DFT results

## C2 Hf4 P1 Zn1 (space group No. 187)
r2SCAN meta-GGA results
ΔE_f: -0.9 eV/atom